DFT results

Q: What does rSCAN give for Zn3MgO4 in Cc (remark: doubtful: it includes the strain energy of another functional's geometry)?
A: The energy per atom referenced to the Pc atomic arrangement is 0.156 meV per atom.

Q: What does PBEsol give for NbTaP2 in Cc?
A: The energy per atom referenced to the Pc atomic arrangement is -0.107 meV per atom.